{"compound": "ZrS2", "system": "sheet", "method": "PBE", "E_vac − E_CBM [eV]": 5.38}
{"compound": "SnBiSbS4", "system": "sheet", "method": "r2SCAN", "remark": "doubtful", "E_vac − E_CBM [eV]": 5.07}
{"compound": "BiSbS3", "system": "free-standing 2D crystal, bilayer, 180° twist, S on top of Bi", "method": "r²SCAN+D3(BJ)", "remark": "doubtful", "E_vac − E_CBM [eV]": 5.24}
{"compound": "PtSe2 (platinum diselenide)", "system": "free-standing 2D crystal, bilayer, parallel stacking, Se over Pt", "method": "r²SCAN+rVV10", "E_vac − E_CBM [eV]": 4.65}
{"compound": "MoTe2 (molybdenum ditelluride)", "system": "free-standing 2D crystal, 180°-twisted bilayer, Te-on-Te stacking", "method": "rev-vdW-DF2", "E_vac − E_CBM [eV]": 4.02}
{"compound": "MoS2 (molybdenum disulfide)", "system": "free-standing 2D crystal, 180°-twisted bilayer, S-on-S stacking", "method": "rev-vdW-DF2", "E_vac − E_CBM [eV]": 4.39}
{"compound": "InGaSeTe", "system": "free-standing 2D crystal, bilayer, 180° twist, Se on top of Te", "method": "PBE+D3(BJ)", "remark": "doubtful", "E_vac − E_CBM [eV]": 4.49}
{"compound": "BiSbSTe2", "system": "free-standing 2D crystal, bilayer, parallel stacking, Te over S", "method": "r²SCAN+D3(BJ)", "remark": "doubtful", "E_vac − E_CBM [eV]": 5.69}
{"compound": "InS (indium monosulfide)", "system": "free-standing 2D crystal, bilayer, 180° twist, S above a hollow site", "method": "r2SCAN", "E_vac − E_CBM [eV]": 4.61}
{"compound": "Ga2SeS", "system": "free-standing 2D crystal, bilayer, 180° twist, S above a hollow site", "method": "PBEsol+D3", "remark": "doubtful", "E_vac − E_CBM [eV]": 3.59}
{"compound": "GaS", "system": "sheet, two layers, turned 180°, S over Ga", "method": "PBE+D3", "E_vac − E_CBM [eV]": 3.65}
{"compound": "InGaSSe", "system": "free-standing 2D crystal, bilayer, 0° twist, Se at the hollow site", "method": "PBE+D3(BJ)", "remark": "doubtful", "E_vac − E_CBM [eV]": 4.93}
{"compound": "MoSe2 (molybdenum diselenide)", "system": "free-standing 2D crystal, 180°-twisted bilayer, Se-on-Se stacking", "method": "LDA", "E_vac − E_CBM [eV]": 4.13}
{"compound": "In2SeS", "system": "free-standing 2D crystal, bilayer, parallel stacking, S over Se", "method": "BLYP+D3(BJ)", "remark": "doubtful", "E_vac − E_CBM [eV]": 4.30}
{"compound": "Y2Te2Se", "system": "sheet, two layers, parallel, Te over Y", "method": "revPBE+D3(BJ)-ATM", "E_vac − E_CBM [eV]": 4.92}
{"compound": "PtSSe", "system": "free-standing 2D crystal", "method": "PBE+D3(BJ)", "remark": "doubtful", "E_vac − E_CBM [eV]": 4.82}
{"compound": "WSSe", "system": "free-standing 2D crystal, bilayer, 180° twist, S on top of Se", "method": "rSCAN", "remark": "doubtful", "E_vac − E_CBM [eV]": 3.38}
{"compound": "InGaS2", "system": "free-standing 2D crystal, 2L, parallel orientation, S eclipsing S", "method": "rVV10", "remark": "doubtful", "E_vac − E_CBM [eV]": 5.01}
{"compound": "MoSSe", "system": "sheet", "method": "rev-vdW-DF2", "remark": "doubtful", "E_vac − E_CBM [eV]": 3.86}
{"compound": "InTe (indium monotelluride)", "system": "free-standing 2D crystal", "method": "RPBE+D3(BJ)", "E_vac − E_CBM [eV]": 3.72}
{"compound": "InGaTe2", "system": "free-standing 2D crystal, 2L, parallel orientation, Te eclipsing Te", "method": "PBE+D3(BJ)", "remark": "doubtful", "E_vac − E_CBM [eV]": 3.95}
{"compound": "HfSTe", "system": "free-standing 2D crystal, bilayer, 180° twist, S on top of Hf", "method": "r2SCAN", "E_vac − E_CBM [eV]": 5.29}
{"compound": "WS2", "system": "sheet", "method": "r²SCAN+rVV10", "E_vac − E_CBM [eV]": 3.83}
{"compound": "GaSe (gallium selenide)", "system": "free-standing 2D crystal", "method": "LDA", "E_vac − E_CBM [eV]": 4.20}
{"compound": "BiSbTe3", "system": "free-standing 2D crystal, two monolayers stacked with a 180° twist, tellurium above deeper-lying tellurium", "method": "PBE+D3(BJ)", "E_vac − E_CBM [eV]": 4.30}
{"compound": "PbCl2 (lead chloride)", "system": "free-standing 2D crystal, bilayer, parallel stacking, Cl over Pb", "method": "PBEsol", "E_vac − E_CBM [eV]": 4.34}
{"compound": "Ge2Sb2S5", "system": "free-standing 2D crystal, parallel-stacked bilayer with S directly above non-interfacial S", "method": "PBE0@PBE", "E_vac − E_CBM [eV]": 4.52}
{"compound": "LaLuGeI2", "system": "free-standing 2D crystal, bilayer, 180° twist, I on top of Ge", "method": "HSE06", "remark": "doubtful: the run may have ended in a false, metastable or unconverged electronic or spin state", "E_vac − E_CBM [eV]": 4.05}
{"compound": "InSe (indium monoselenide)", "system": "free-standing 2D crystal", "method": "PBEsol+D3(BJ)", "E_vac − E_CBM [eV]": 4.24}
{"compound": "InGaSTe", "system": "free-standing 2D crystal", "method": "r²SCAN+D3(BJ)-ATM", "remark": "doubtful", "E_vac − E_CBM [eV]": 3.46}
{"compound": "ZrAsBr", "system": "free-standing 2D crystal, bilayer, 180° twist, As on top of Br", "method": "HSE06@PBE", "remark": "doubtful", "E_vac − E_CBM [eV]": 3.19}
{"compound": "PbBi2Te4", "system": "free-standing 2D crystal, two monolayers stacked with a 180° twist, tellurium above deeper-lying tellurium", "method": "rev-vdW-DF2", "remark": "doubtful", "E_vac − E_CBM [eV]": 4.55}